Computed values

| formula | symmetry | case | theory | remark | total spin moment ms of the cell [Bohr magnetons] | maximum atom-resolved spin moment [Bohr magnetons] |
|---|---|---|---|---|---|---|
| ZnSiN₂ | P3m1 | neutral point defect V_Si, 36-atom cell | DFT-PBE | doubtful: the moment doesn't fit the electron count, so bands are partly filled on this k-mesh | 1.351 | 0.143 |
| willemite-II Si3N4 | I-43d | C substituting for N, 6.25% C | DFT-PBE | doubtful | 1 | 0.376 |
| cesium silver indium bromide Cs₂AgInBr₆ | I4/mmm | point defect Se_Br, 1 in 18 | DFT-PBE | doubtful | 0.334 | 0.118 |
| CuFeHf2O6 | R3 | neutral Hf interstitial, 40-atom cell | DFT-PBE | - | 16 | 3.394 |
| α-CdSO₄ | - | point defect In_Cd, 1 in 4 | PBE+D3 | doubtful | 0.322 | 0.240 |
| scandium aluminum nitride Sc₅Al₂N₇ | C2/m | neutral point defect V_Sc (site 2 of 3), 42-atom cell | vdW-DF-cx | doubtful | 0.434 | 0.069 |
| Ga2AlSb3 | I-4m2 | neutral Sb vacancy (next to 4 Ga), under -1% of biaxial strain in the (001) plane, 30-atom cell | DFT-PBEsol | doubtful | 0.124 | 0.007 |
| rubidium yttrium sulfide RbYS₂ | R3̄m | neutral point defect V_S, 28-atom cell | DFT-PBEsol | doubtful | 0.353 | 0.035 |